[PET-OMat-S (machine-learned potential)] orthorhombic Sr₂PdLiAs₂ (Amm2): volume per atom = 24.1 A^3/atom
[PBEsol] YNb₂B₆, (10-10)-oriented slab, t_film ≈ 14 Å, surface ∥ parent {11-20}_hex, V replacing the outermost Nb: average nearest-neighbour interatomic distance = 1.986 angstrom, separation of the outermost nuclei along the surface normal = 12.51 angstrom, first-neighbor distance from a substitutional site to the film's host atoms = 2.341 angstrom
[PBEsol] trigonal Ta₂Mo₂CN (P-3m1): formation enthalpy = -0.46 eV atom⁻¹
[HSE06] orthorhombic CaThBr₆ (Pmma): calculated energy band gap = 3.27 eV
[PET-MAD-S 1.6 (machine-learned potential)] monoclinic Tl₄In₃GaC₆ (Pm): volume per atom = 17.8 A^3/atom
[r²SCAN+D3(BJ)] trigonal HfTiSnS₆ (P3m1), Zr dopant on a Hf site (Zr_Hf), 1 of 4 replaced: lattice parameter a = 3.582 angstrom, cell parameter along the c axis = 17.49 angstrom, average distance from the impurity site to the 6 nearest atoms = 2.547 angstrom, per-atom volume change ΔV/V0 = 0.177 %
[PBEsol] monoclinic InGa₆P₄As₃ (Cm), neutral vacant As site (Va_As) (site 3 of 3), supercell size: 42 atoms, reference: pure elements (remark: doubtful): defect formation energy = 3.24 eV
[MACE-MPA-0 (machine-learned potential)] Mg4Zn3 (P63/m) (remark: without LO-TO splitting): top zone-centre optical mode = 262 cm^-1
[PBEsol] rhombohedral RbNaLiAsCl₆ (R3): calculated energy band gap = 3.65 eV
[r²SCAN] monoclinic Ge₇Si₅ (Pm), neutral antisite Si on the Ge sublattice (Si_Ge) (site 7 of 7), 24 atoms/cell: average outward movement of the atoms coordinating the defect site = -0.030 angstrom, largest displacement of a host atom = 0.034 angstrom
[OFR2] orthorhombic AuTaS₃ (Cmcm): mean density of states in a window of roughly ±0.4 eV centred on EF = 0.056 states/eV per atom
[PBEsol] La6ZnBi2 (P-62m), (10-10) surface, 22.4 Å film: specific surface energy = 0.92 J/m2
[HSE06+D3] monoclinic HfS₂Cl₂ (C2/m): calculated energy band gap = 2.61 eV
[LDA] monoclinic CaLa₂Ni₄Ga₂(001) slab (C2/m), 8.0 Å thick film (remark: doubtful: it includes the strain energy of another functional's geometry): specific surface energy = 1.22 J/m2
[r²SCAN] hexagonal KScO₂(11-20) slab (P6₃/mmc), 8.0 Å thick film: electron affinity = 0.68 eV
[HSE12s] trigonal Cu₂Al₃ (P-3m1): mean density of states in a window of roughly ±0.4 eV centred on EF = 0.227 states/eV per atom